Computed values

silicon (Si), substitutional Sb impurity (Sb_{Si}); HSE; Sb–Si nearest-neighbour bond length for charge +1: 2.53 Å; displacement of Sb from the lattice site in charge state +1: 0.03 Å
3C-silicon carbide, Sb substituting for C (Sb_{C}); r²SCAN; Sb–Si nearest-neighbour bond length for charge +1: 2.30 Å; displacement of Sb from the lattice site in charge state +1: 0.00 Å